First-principles data

r2SCAN+rVV10 run on GdPb14CsS16 (space group P4/mmm, tetragonal) finished: formation energy = -0.8 eV atom⁻¹